Computed values

HSE06+D3 gives CuHg2GaSe4 (space group #121) a computed smallest direct gap of 0.62 eV, a computed SOC-corrected band gap of 0.52 eV, a density of 7.21 g/cm³ and a decomposition energy (negative if stable) of 16 meV atom⁻¹.
r2SCAN+rVV10 gives MnTa2Te6 (space group #12) a cell volume per atom of 26.9 Å³/atom.
r²SCAN predicts that LaIrGeO (space group P4/nmm) has a bulk modulus K of 101 GPa.
r²SCAN gives MoGeAs (space group #12) a cell volume per atom of 16.9 Å³/atom.